Calculated properties

At the r2SCAN meta-GGA level, hexagonal Ca2MgSiF2 (P63/mmc, no. 194) shows a modulus of rigidity of 28 GPa and a Young's modulus of 71 GPa.

According to GGA-PBEsol, trigonal Pt2BeGa2 (P-3m1, no. 164) has a magnetic moment of 0.00 μB/atom.

At the r2SCAN meta-GGA level, cubic Ca6Sn2NH (Fm-3m, no. 225) (temperature: 600, phases: crystal) shows an AIMD crystal volume at 600 K of 24.45 A^3/atom.

At the r2SCAN, harmonic level, Mg3Ta6O11 (P-3m1) shows a lowest optical phonon frequency ω_opt(Γ) in r2SCAN (< 0 if imaginary) of 116 cm-1, a r2SCAN frequency of the highest-lying Γ phonon before the LO-TO correction of 699 cm-1, a lowest cell-doubling phonon frequency (r2SCAN, negative if imaginary) of 48 cm-1, a r2SCAN most negative phonon frequency (0 if no imaginary modes) of 0 cm-1, a maximum phonon frequency (r2SCAN) of 728 cm-1 and an avg. phonon freq. (DFT, r2SCAN) of 357 cm-1.